DFT results

Within r2SCAN, an O atom (bonded to 3 In and 1 Ga; 3.82 Å from the defect) at interstitial H (charge +1; as a hydroxyl; nearest metals Zn at 2.5 Å, Zn at 2.6 Å, In at 2.7 Å, Zn at 2.9 Å and Zn at 3.0 Å) in a-InGaZnO4 model prepared by cooling at 3 K/ps (remark: such values missed their lab check; a learned potential made the glass; the sign means little, as η is near 1) is found to have a quadrupole coupling C_Q of ¹⁷O of -2.25 MHz and a field-gradient asymmetry η of 0.94.